Simulation summary

Q: What does r²SCAN give for a Ga atom (bonded to 4 O; 3.48 Å from the defect) at an O vacancy (charge +2; the missing O was bonded to 1 In, 2 Ga and 1 Zn; nearest metals Zn at 2.4 Å, Ga at 2.5 Å, In at 2.8 Å, Ga at 2.9 Å and Ga at 3.5 Å) in amorphous In-Ga-Zn oxide (In:Ga:Zn = 3:2:1) (remark: not checked against measurements; a learned potential made the glass; without the cell's charged background, about 0.2 eV higher per unit of positive charge; with the core hole its sign may differ)?
A: The initial-state chemical shift of the Ga 1s binding energy from its mean in the defect-free film is 0.26 eV and the initial-state ΔBE(Ga 1s) vs. the same atom without the defect is 0.13 eV.

Q: What does r²SCAN give for a Ga atom (bonded to 5 O; 3.88 Å from the defect) at an O vacancy (charge +2; the missing O was bonded to 1 In and 2 Ga; nearest metals Ga at 1.7 Å, Ga at 2.0 Å, In at 2.5 Å, Ga at 3.0 Å and Ga at 3.0 Å) in amorphous indium gallium oxide with an atomic In:Ga ratio of 1:2 (remark: not checked against measurements; a learned potential made the glass; without the cell's charged background, about 0.2 eV higher per unit of positive charge; with the core hole its sign may differ)?
A: The initial-state chemical shift of the Ga 1s binding energy from its mean in the defect-free film is 0.10 eV and the initial-state ΔBE(Ga 1s) vs. the same atom without the defect is 0.31 eV.

Task: estimate the r²SCAN result for a Ga atom (bonded to 4 O; 2.77 Å from the defect) at interstitial H (charge +1; as a hydroxyl; nearest metals Zn at 2.3 Å, Zn at 2.5 Å, Zn at 2.5 Å, Zn at 2.6 Å and Ga at 2.8 Å) in amorphous InGaZnO_x (In/Ga/Zn molar ratio 2/1/3) (remark: not checked against measurements; a learned potential made the glass; without the cell's charged background, about 0.2 eV higher per unit of positive charge; with the core hole its sign may differ).
Answer: initial-state chemical shift of the Ga 1s binding energy from its mean in the defect-free film -0.04 eV and initial-state ΔBE(Ga 1s) vs. the same atom without the defect 0.12 eV

Q: What does r²SCAN give for a Ga atom (neighbours O at 1.80, 1.86 and 1.91 Å; H at 1.66 Å; nearest metal Ga at 2.95 Å; 1.6 Å from the defect) at an O vacancy holding one H (charge +1; as H on metal; the missing O was bonded to 3 Ga; nearest metals Ga at 1.6 Å, Ga at 1.9 Å, Ga at 3.0 Å, Ga at 3.2 Å and Ga at 3.6 Å) in amorphous gallium zinc oxide with an atomic Ga:Zn ratio of 5:1 (remark: not checked against measurements; a learned potential made the glass; includes a lasting rearrangement of the glass; without the cell's charged background, about 0.2 eV higher per unit of positive charge; with the core hole its sign may differ)?
A: The initial-state chemical shift of the Ga 1s binding energy from its mean in the defect-free film is 0.73 eV and the initial-state ΔBE(Ga 1s) vs. the same atom without the defect is 0.52 eV.

Q: What does r²SCAN give for a Ga atom (bonded to 4 O; 2.75 Å from the defect) at interstitial H (charge -1; as H on metal; nearest metals Zn at 1.6 Å, Ga at 1.8 Å, Ga at 2.4 Å, Ga at 2.8 Å and Ga at 2.9 Å) in amorphous InGaZnO_x (In/Ga/Zn molar ratio 1/4/1) (remark: not checked against measurements; a learned potential made the glass; usually not the lowest form at this charge; includes a lasting rearrangement of the glass; without the cell's charged background, about 0.2 eV higher per unit of positive charge; with the core hole its sign may differ)?
A: The initial-state chemical shift of the Ga 1s binding energy from its mean in the defect-free film is 0.16 eV and the initial-state ΔBE(Ga 1s) vs. the same atom without the defect is 0.09 eV.

Q: What does r²SCAN give for a Ga atom (bonded to 5 O; to 6 O without the defect; 2.36 Å from the defect) at an O vacancy with two H 4.2 and 7.2 Å away (charge +2; as one H on metal and a hydroxyl; the missing O was bonded to 3 Ga; the metals nearest to the vacant site are Ga at 1.9 Å, Ga at 2.2 Å, Ga at 2.3 Å, Ga at 3.0 Å and Ga at 3.0 Å) in amorphous indium gallium oxide with an atomic In:Ga ratio of 1:5 (remark: not checked against measurements; a learned potential made the glass; without the cell's charged background, about 0.2 eV higher per unit of positive charge; with the core hole its sign may differ)?
A: The initial-state chemical shift of the Ga 1s binding energy from its mean in the defect-free film is 0.30 eV and the initial-state ΔBE(Ga 1s) vs. the same atom without the defect is 0.32 eV.

Task: estimate the r²SCAN result for a Ga atom (bonded to 4 O; 3.28 Å from the defect) at an O vacancy holding two H (charge 0; as two H on metals; the missing O was bonded to 1 In and 2 Zn; nearest metals Zn at 2.0 Å, In at 2.0 Å, Zn at 2.3 Å, In at 3.2 Å and Ga at 3.5 Å) in amorphous InGaZnO_x (In/Ga/Zn molar ratio 3/1/2) (remark: not checked against measurements; a learned potential made the glass; with the core hole its sign may differ).
Answer: initial-state chemical shift of the Ga 1s binding energy from its mean in the defect-free film 0.28 eV and initial-state ΔBE(Ga 1s) vs. the same atom without the defect 0.00 eV

Task: estimate the r²SCAN result for a Ga atom (bonded to 5 O; 3.14 Å from the defect) at interstitial H (charge -1; as H on metal; nearest metals Ga at 1.7 Å, In at 2.2 Å, In at 2.8 Å, Ga at 2.9 Å and Ga at 3.1 Å) in amorphous indium gallium oxide with an atomic In:Ga ratio of 2:1 (remark: not checked against measurements; a learned potential made the glass; the structure isn't a minimum in HSE06; usually not the lowest form at this charge; without the cell's charged background, about 0.2 eV higher per unit of positive charge; with the core hole its sign may differ).
Answer: initial-state chemical shift of the Ga 1s binding energy from its mean in the defect-free film -0.05 eV and initial-state ΔBE(Ga 1s) vs. the same atom without the defect 0.15 eV

Task: estimate the r²SCAN result for a Ga atom (with a share of the trapped electrons; neighbours O at 1.90, 1.93, 2.12 and 2.31 Å; nearest metal Ga at 2.70 Å; 1.53 Å from the defect) at an O vacancy (charge 0; the missing O was bonded to 1 In and 2 Ga; nearest metals Ga at 1.5 Å, Ga at 1.6 Å, In at 2.3 Å, Zn at 2.9 Å and Zn at 2.9 Å) in amorphous InGaZnO_x (In/Ga/Zn molar ratio 1/2/1) (remark: not checked against measurements; a learned potential made the glass; with the core hole its sign may differ).
Answer: initial-state chemical shift of the Ga 1s binding energy from its mean in the defect-free film 0.27 eV and initial-state ΔBE(Ga 1s) vs. the same atom without the defect 0.17 eV

Q: What does r²SCAN give for a Ga atom (bonded to 4 O; 3.59 Å from the defect) at interstitial H (charge +1; as a hydroxyl; nearest metals Ga at 2.6 Å, In at 2.7 Å, In at 2.7 Å, Zn at 3.2 Å and Ga at 3.2 Å) in amorphous InGaZnO_x (In/Ga/Zn molar ratio 2/3/1) (remark: not checked against measurements; a learned potential made the glass; includes a lasting rearrangement of the glass; without the cell's charged background, about 0.2 eV higher per unit of positive charge; with the core hole its sign may differ)?
A: The initial-state chemical shift of the Ga 1s binding energy from its mean in the defect-free film is 0.07 eV and the initial-state ΔBE(Ga 1s) vs. the same atom without the defect is 0.09 eV.

Q: What does r²SCAN give for a Ga atom (neighbours O at 1.85, 1.87, 1.92 and 1.97 Å; H at 1.75 Å; nearest metal Zn at 2.86 Å; 1.75 Å from the defect) at interstitial H (charge -1; as H on metal; nearest metals Ga at 1.8 Å, Zn at 1.8 Å, Zn at 2.8 Å, In at 2.9 Å and Ga at 3.1 Å) in amorphous InGaZnO_x (In/Ga/Zn molar ratio 1/3/2) (remark: not checked against measurements; a learned potential made the glass; usually not the lowest form at this charge; without the cell's charged background, about 0.2 eV higher per unit of positive charge; with the core hole its sign may differ)?
A: The initial-state chemical shift of the Ga 1s binding energy from its mean in the defect-free film is -0.28 eV and the initial-state ΔBE(Ga 1s) vs. the same atom without the defect is -0.09 eV.

Q: What does r²SCAN give for a Ga atom (bonded to 5 O; to 4 O without the defect; 3.31 Å from the defect) at an O vacancy (charge +2; the missing O was bonded to 2 Ga and 2 Zn; nearest metals Ga at 1.9 Å, Zn at 2.2 Å, Zn at 2.3 Å, Ga at 3.3 Å and Zn at 3.6 Å) in amorphous Ga-Zn oxide (Ga:Zn = 1:1) (remark: not checked against measurements; a learned potential made the glass; includes a lasting rearrangement of the glass; without the cell's charged background, about 0.2 eV higher per unit of positive charge; with the core hole its sign may differ)?
A: The initial-state chemical shift of the Ga 1s binding energy from its mean in the defect-free film is 0.15 eV and the initial-state ΔBE(Ga 1s) vs. the same atom without the defect is 0.03 eV.

Task: estimate the r²SCAN result for a Ga atom (neighbours O at 1.87, 2.00, 2.05 and 2.06 Å; H at 1.52 Å; nearest metal Ga at 3.03 Å; 1.52 Å from the defect) at an O vacancy with one H 2.5 Å away (charge -1; as H on metal; the missing O was bonded to 3 Ga; the metals nearest to the vacant site are Ga at 1.1 Å, Ga at 1.6 Å, Ga at 2.5 Å, Ga at 3.1 Å and Ga at 3.4 Å) in amorphous Ga<sub>2</sub>O<sub>3</sub> (a-Ga<sub>2</sub>O<sub>3</sub>) (remark: not checked against measurements; a learned potential made the glass; metals trap two of the electrons; without the cell's charged background, about 0.2 eV higher per unit of positive charge; with the core hole its sign may differ).
Answer: initial-state chemical shift of the Ga 1s binding energy from its mean in the defect-free film -0.37 eV and initial-state ΔBE(Ga 1s) vs. the same atom without the defect -0.56 eV

Q: What does r²SCAN give for a Ga atom (bonded to 4 O; 3.70 Å from the defect) at an O vacancy holding one H (charge -1; as H on metal; the missing O was bonded to 1 Ga and 3 Zn; nearest metals Zn at 1.8 Å, Zn at 1.9 Å, Zn at 1.9 Å, Ga at 2.3 Å and Zn at 3.2 Å) in amorphous Ga-Zn oxide (Ga:Zn = 1:2) (remark: not checked against measurements; a learned potential made the glass; metals trap two of the electrons, and in HSE06 such forms are almost never as stable as charge +1; without the cell's charged background, about 0.2 eV higher per unit of positive charge; with the core hole its sign may differ)?
A: The initial-state chemical shift of the Ga 1s binding energy from its mean in the defect-free film is -0.18 eV and the initial-state ΔBE(Ga 1s) vs. the same atom without the defect is 0.13 eV.

Task: estimate the r²SCAN result for a Ga atom (with a share of the trapped electrons; neighbours O at 1.91, 1.98 and 1.99 Å; nearest metal Zn at 2.44 Å; 1.62 Å from the defect) at an O vacancy holding one H (charge -1; as H on metal; the missing O was bonded to 1 Ga and 3 Zn; nearest metals Ga at 1.6 Å, Zn at 1.8 Å, Zn at 2.1 Å, Zn at 2.7 Å and Ga at 3.2 Å) in amorphous gallium zinc oxide with an atomic Ga:Zn ratio of 1:5 (remark: not checked against measurements; a learned potential made the glass; metals trap two of the electrons, and in HSE06 such forms are almost never as stable as charge +1; without the cell's charged background, about 0.2 eV higher per unit of positive charge; with the core hole its sign may differ).
Answer: initial-state chemical shift of the Ga 1s binding energy from its mean in the defect-free film 0.01 eV and initial-state ΔBE(Ga 1s) vs. the same atom without the defect -0.20 eV

Task: estimate the r²SCAN result for a Ga atom (bonded to 4 O; 3.91 Å from the defect) at an O vacancy with one H 2.6 Å away (charge -1; as H on metal; the missing O was bonded to 3 In; the metals nearest to the vacant site are In at 1.6 Å, In at 2.2 Å, In at 2.5 Å, In at 2.8 Å and Ga at 3.0 Å) in amorphous indium gallium oxide with an atomic In:Ga ratio of 3:1 (remark: not checked against measurements; a learned potential made the glass; it may ionize in a larger cell; metals trap two of the electrons, and in HSE06 such forms are almost never as stable as charge +1; without the cell's charged background, about 0.2 eV higher per unit of positive charge; with the core hole its sign may differ).
Answer: initial-state chemical shift of the Ga 1s binding energy from its mean in the defect-free film 0.06 eV and initial-state ΔBE(Ga 1s) vs. the same atom without the defect 0.10 eV